Simulation summary

1. CaInSb in No. 139: r2SCAN+rVV10 volume-specific absorption cross-section σ_abs/V of a small sphere in H₂O (400–700 nm) 17 μm²/μm³, volume-specific absorption cross-section σ_abs/V of a small sphere in H₂O (700–1350 nm) 4.3 μm²/μm³